Simulation summary

## hexagonal BaNi3 in P63/mmc
DFT-PBEsol results
elastic tensor component C33: 131.5 GPa
elastic tensor component C44: 10.05 GPa
ν (Hill average): 0.317

## tetragonal NbCo2Al3 in P4/mmm
DFT-PBEsol results
elastic tensor component C33: 250.2 GPa
elastic tensor component C44: 139.2 GPa
ν (Hill average): 0.258
longitudinal sound velocity vl (polycrystalline): 7.079 km s⁻¹
shear sound speed (polycrystalline): 4.044 km s⁻¹
elastic-constant Debye temperature TD: 570.2 K

## tetragonal BaCaZn in P4/mmm
hybrid DFT (HSE06) results
elastic tensor component C33: 26.98 GPa
elastic tensor component C44: 11.34 GPa
ν (Hill average): 0.219

## SrGa2S4 in I422
DFT (r2SCAN) results
elastic tensor component C33: 122.6 GPa
elastic tensor component C44: 24.67 GPa
ν (Hill average): 0.239
longitudinal sound velocity vl (polycrystalline): 4.539 km s⁻¹
shear sound speed (polycrystalline): 2.657 km s⁻¹
elastic-constant Debye temperature TD: 305.1 K

## hexagonal ScTiSnN in P63mc
DFT-PBEsol results
elastic tensor component C33: 265.7 GPa
elastic tensor component C44: 92.68 GPa
ν (Hill average): 0.229
longitudinal sound velocity vl (polycrystalline): 6.448 km s⁻¹
shear sound speed (polycrystalline): 3.822 km s⁻¹
elastic-constant Debye temperature TD: 509.0 K

## Co3Ga2Al in P4/mmm
DFT-PBEsol results
elastic tensor component C33: 275.0 GPa
elastic tensor component C44: 132.6 GPa
ν (Hill average): 0.299
longitudinal sound velocity vl (polycrystalline): 6.213 km s⁻¹
shear sound speed (polycrystalline): 3.324 km s⁻¹
elastic-constant Debye temperature TD: 491.4 K

## hexagonal CrRh5 in P-62m
DFT-PBEsol results
elastic tensor component C33: 552.0 GPa
elastic tensor component C44: 99.76 GPa
ν (Hill average): 0.307
longitudinal sound velocity vl (polycrystalline): 6.290 km s⁻¹
shear sound speed (polycrystalline): 3.319 km s⁻¹
elastic-constant Debye temperature TD: 468.2 K

## tetragonal Sr5Pt2Sn in I4/mcm
hybrid DFT (HSE06) results
elastic tensor component C33: 46.34 GPa
elastic tensor component C44: 18.50 GPa
ν (Hill average): 0.293